{"formula": "Ir₄Rh₅(110) surface", "sg": "I4/mmm, tetragonal", "case": "thickness t = 11.4 Å", "xc": "MS1", "remark": "doubtful: it includes the strain energy of another functional's geometry", "surface energy per unit area [J m-2]": 3.25}
{"formula": "La₅P₄Sb(100) surface", "sg": "C2/m, monoclinic", "case": "thickness t = 18.6 Å", "xc": "DFT (PBEsol)", "surface energy per unit area [J m-2]": 1.44}
{"formula": "Sr₂Au₃AgAl₄", "sg": "C222, orthorhombic", "case": "Cd on the Al site (CdAl) (site 3 of 3), site fraction 1/12", "xc": "DFT (PBEsol)", "substitution energy [eV]": 0.47}
{"formula": "CaYIr₄", "sg": "F-43m, cubic", "case": "neutral H at an interstitial site (Hᵢ), supercell of 24 atoms", "xc": "r2SCAN+SOC", "DOS near EF (about ±0.4 eV) [states/eV per atom]": 0.731}